First-principles data

Within r²SCAN, an H atom (of a hydroxyl; nearest O at 0.972 and 2.15 Å; its O has In at 2.22 Å (which has 5 O), In at 2.23 Å (6 O), In at 2.41 Å (3 O)) at interstitial H (charge -1; as a hydroxyl; nearest metals In at 2.5 Å, In at 2.7 Å, Zn at 2.8 Å, In at 2.8 Å and In at 3.1 Å) in low-density amorphous InGaZnO4 (5.24 g/cm³) (remark: such values missed their lab check, which had only other elements; a learned potential made the glass; metals trap two of the electrons, and in HSE06 such forms are almost never as stable as charge +1; includes a lasting rearrangement of the glass) is found to have a ²H quadrupolar coupling constant (C_Q) of 0.282 MHz and a quadrupolar asymmetry of 0.04.
substitutional P (Ni site) at the (110) twin boundary of NiSi in the MnP structure (solute coverage 1.47 atoms/nm²) was studied in r²SCAN, where its closest P-Si approach equals 2.27 Å, its closest P-Ni approach equals 2.28 Å, its q_Bader(P solute) equals -1.38 e and its segregation-induced normal expansion of the grain boundary, relative to the undecorated boundary equals 0.09 Å.
Within r2SCAN+rVV10, O-deficient, Sb-doped monoclinic Hf0.5Zr0.5O2 (P21/c), 18.8% of cation sites holding Sb and 4.69% of O sites empty for charge neutrality (cell and ions relaxed to zero stress, single Hf13Zr13Sb6O61 SQS cell) is found to have a β of 98.2 degrees and a volume per cation site of 35.86 Å3.
Interstitial N in monoclinic HfO2 (P21/c) (net spin 1 μB at charge +2 and 0 μB at charge +1) was studied in DD-r2SCAN, where its charge-state transition level (2+/+) referenced to the VBM equals 2.49 eV and its charge-state transition level (2+/+) under the CBM equals 4.09 eV.
Within r²SCAN, MnP-type PtSi(010) under a thin melt-quenched Al2O3 layer (layer of 49 atoms per nm², mean of 2 samples, 134 Å² surface cell) (remark: not checked against measurements; a learned potential made the layer) is found to have a k∥-conserving fraction of electron reflection of 0.37 and an electron interband reflection coefficient of 0.52.
the gas-phase reaction Pt(MeCp)Me3 → Pt(MeCp)Me2 + Me was studied in a collision-limit estimate on ωB97M(2)//PBE0-D3(BJ) (remark: not checked against measurements), where its log10 of an upper bound on the high-pressure rate constant in s⁻¹ at 200 °C equals -6.3, its log10 of an upper bound on the high-pressure rate constant in s⁻¹ at 300 °C equals -1.9 and its log10 of an upper bound on the high-pressure rate constant in s⁻¹ at 400 °C equals 1.2.
Within ωB97M-V//ωB97X-D3(BJ), the gas-phase dissociative ionization e⁻ + ZrCl2(OMe)2 → ZrCl(OMe)2 + Cl⁺ + 2 e⁻ (remark: not checked against measurements) is found to have a thermochemical reaction threshold ΔE(0 K) of 18.07 eV.
The reaction [C6H5N]H* + Ru(EtCp)2 → [C6H5N]Ru(EtCp)* + EtCpH (Ru(EtCp)2 = bis(ethylcyclopentadienyl)ruthenium) at a full inhibitor layer of aniline (bound by aniline + OH* → C6H6N* + H2O; 3.9 per nm²) on amorphous Ta2O5 with 4.7 OH/nm² (1.27 nm² supercell) was studied in HSE06-D3(BJ)//r2SCAN+rVV10 (remark: not checked against measurements; a spectator ligand has slipped on or left its metal; one patch of a glass that a learned potential made; the slab has a lower form), where its final-state energy with products adsorbed, relative to reactants at infinite separation equals 2.81 eV.
Within r²SCAN, interstitial H (H_i) in tantalum (Im-3m) (supercell with 108 lattice sites) is found to have a net Bader charge of hydrogen of -0.70 e, a d_min(H-Ta) of 1.92 Å, a CN(H) of 4, a trace of the relaxation volume tensor of 2.7 Å3, a minimum elastic dipole eigenvalue P_min of 3.4 eV and a second-highest elastic dipole eigenvalue of 3.4 eV.
Within PBE0-D3(BJ)//ωB97X-D3(BJ), the gas-phase dissociative ionization e⁻ + B(allyl)Cl2 → B(allyl)Cl + Cl⁺ + 2 e⁻ (remark: not checked against measurements) is found to have a thermochemical reaction threshold ΔE(0 K) of 17.31 eV.
the gas-phase reaction Mo(acac)3 + NH3 → Mo(NH2)(acac)2 + Hacac (acac: acetylacetonato) was studied in ωB97M(2)//PBE0-D3(BJ) (remark: not checked against measurements), where its reaction enthalpy at 298 K equals 166.1 kJ/mol.
TiI4 on clean Mo(110) (0.89 intact molecules per nm²) was studied in vdW-DF2 (remark: the same calculation in r2SCAN+rVV10 missed its lab check; partly dissociated, with a bond stretched by over 18%; at best metastable, as a reacted form is lower in r2SCAN+rVV10), where its adsorption energy (negative if bound) equals -3.60 eV.